Simulation summary

Crystal	Symmetry	System	Method	Remark	Result
Rh3In	Pmmn	(001) surface, 9.5 Å thick film	DFT (PBEsol)	-	surface energy σ 1.81 J/m^2
SrMgIn3	I-4m2	Ag_In (5-fold site), 1/15 substitution	r2SCAN+SOC	-	DOS near EF (about ±0.4 eV) 0.291 states/eV per atom
Y2PdGa	P4/mmm	-	PET-OMat-S (machine-learned potential)	-	bulk modulus 74 GPa
Ga2PSb	I-42d	(110) surface, 4.1 Å film	r2SCAN meta-GGA	-	surface energy σ 0.53 J/m^2
ordered Ba0.5Ca0.5S	P63/mmc	(11-20) surface, 10.4 Å thick film	HISS	-	valence band maximum below the vacuum level 4.70 eV
Mg2Ag2In	P4/mbm	-	PET-OMat-S (machine-learned potential)	-	enthalpy of formation -0.17 eV per atom
HfZrTi4N6	Cm	-	DFT (PBEsol)	-	enthalpy of formation -1.93 eV per atom
TiPt2S2Se4	P-3m1	neutral v_Ti, pure-element reservoirs, 36-atom supercell	vdW-DF2	doubtful: it includes the strain energy of another functional's geometry	formation enthalpy 5.86 eV
ordered BaSn0.5Ge0.5	Amm2	-	DFT-LDA	-	aggregate shear-wave velocity VS 1.774 km/s; elastic Debye temperature θD 182.0 K
HfZrV4	F-43m	neutral Zr-on-V antisite, 24-atom cell	r2SCAN+SOC	-	DOS near EF (about ±0.4 eV) 1.723 states/eV per atom
Ba3Ca4	I4/mmm	(101) surface, 9.2 Å thick film	BEEF-vdW	-	DOS near EF (about ±0.2 eV) 1.542 states/eV per atom
Pd3B	Pnma	Ag substituting for Pd (13-fold site), 1 in 24	HSE03	-	DOS near EF (about ±0.4 eV) 0.297 states/eV per atom